| Formula | Case | Method | Remark | Result |
|---|---|---|---|---|
| clean (001) surface of silicon with 2×1 periodicity | reaction Si3H8(g) → SiH(SiH3)2* + H* (dissociative adsorption) at neighbouring atoms of two dimers in one row (bare Si and bare Si), 2.36 nm² supercell | transition-state theory on HSE06-D3(BJ)//r2SCAN+rVV10 | r2SCAN+rVV10 missed its lab check on barriers; a barrierless path may exist; a state with two lone dangling bonds may have a lower, spin-polarized form | log rate (base 10, s⁻¹ per free site) with the gas at 1 Torr as the initial state, at 400 °C 4.2; log rate (base 10, s⁻¹ per free site) with the gas at 1 Torr as the initial state, at 600 °C 3.4; log rate (base 10, s⁻¹ per free site) with the gas at 1 Torr as the initial state, at 800 °C 3.0; log rate (base 10, s⁻¹ per free site) with the gas at 1 Torr as the initial state, at 1000 °C 2.8; log k (base 10, s⁻¹) referenced to the adsorbed state, T = 400 °C 9.0; log k (base 10, s⁻¹) referenced to the adsorbed state, T = 600 °C 9.8 |
| a-SiO₂ slab carrying 1.4 free OH per nm² of surface | etch step (*O)3Si(OH) + HF(g) → (*O)2SiF(OH) + *OH (HF breaking the Si-O back bond, with a neighbouring group of the surface as the proton's relay), at the silicon atom originally bound to oxygen at 1.62, 1.63, 1.65 and 1.66 Å, with the 1.63 Å bond being cleaved, 1.45 nm² slab model | transition-state theory on rev-vdW-DF2//r2SCAN+rVV10 | r2SCAN+rVV10 missed its lab check on barriers; one patch of a glass that a learned potential made; one site of one small amorphous model; other bonds change too; the surface is metastable, as it has a lower form | log10 of the rate of passage through the TS in s⁻¹ per free site from the gas-phase reactant at 1 Torr and 25 °C -15.7; log10 of the rate of passage through the TS in s⁻¹ per free site from the gas-phase reactant at 1 Torr and 250 °C -8.0; log10 of the rate of passage through the TS in s⁻¹ per free site from the gas-phase reactant at 1 Torr and 600 °C -3.9; decadic logarithm of the barrier-crossing rate constant in s⁻¹ from the adsorbed state at 25 °C -11.3; decadic logarithm of the barrier-crossing rate constant in s⁻¹ from the adsorbed state at 250 °C -1.4; decadic logarithm of the barrier-crossing rate constant in s⁻¹ from the adsorbed state at 600 °C 3.9 |
| otherwise H-covered Si(001)-2×1, with one Ge atom just under the site | reaction SiHCl3(g) → SiHCl2* + Cl* (dissociative adsorption) at the two atoms of one dimer (bare Si and bare Si), 2.36 nm² cell | transition-state theory on ωB97M-V//r2SCAN+rVV10 | r2SCAN+rVV10 missed its lab check on barriers | log rate (base 10, s⁻¹ per free site) with the gas at 1 Torr as the initial state, at 400 °C 2.5; log rate (base 10, s⁻¹ per free site) with the gas at 1 Torr as the initial state, at 600 °C 2.3; log rate (base 10, s⁻¹ per free site) with the gas at 1 Torr as the initial state, at 800 °C 2.2; log rate (base 10, s⁻¹ per free site) with the gas at 1 Torr as the initial state, at 1000 °C 2.1; log k (base 10, s⁻¹) referenced to the adsorbed state, T = 400 °C 10.4; log k (base 10, s⁻¹) referenced to the adsorbed state, T = 600 °C 10.7 |